r2SCAN meta-GGA gives a (11$\bar{2}$0)-oriented Co$_2$NiCu surface (space group P3m1) (3.7 Å film) (remark: doubtful) a spin polarisation in the vicinity of the Fermi level of -59.60 %.

r2SCAN meta-GGA gives a $\mathrm{Ti_{Ni}}^{0}$ center in Ti$_2$PtNiCu$_2$Al$_2$ (space group P$\bar{4}$m2) (32-atom cell, from the pure elements) (remark: doubtful) a defect formation energy of 1.75 eV.

r²SCAN+SOC gives Sr$_2$PdAuIn$_4$ (space group Amm2) a theoretical bandgap of 0.00 eV.

rVV10 gives antiperovskite Na$_3$TeH an incompressibility of 25 GPa.

v2-sregTM predicts that P substituting for Se (site 1 of 7) in W3ReSe7Te (space group Pm) (14.3% P) (remark: doubtful: the average over energy may be far from the value at the Fermi level itself, and can even change the other way) has a density of electronic states g(E) within roughly 0.4 eV on either side of the Fermi level of 0.083 states/eV per atom.

HSE06 hybrid DFT gives a $\mathrm{Sb_{Sn}}$ center in Ag$_2$FeSnSe$_4$ (space group Pmn2$_1$) (1 in 4) a substitution energy of 1.38 eV.

DFT-LDA predicts that a (010)-oriented Ga$_2$AlB$_2$P$_5$ surface (space group Cm) (3.5 Å film) has an electron affinity χ of 4.21 eV.

HSEsol gives a (001)-oriented α-GaBr$_2$ surface (15.0 Å film) an electron affinity χ of 3.24 eV.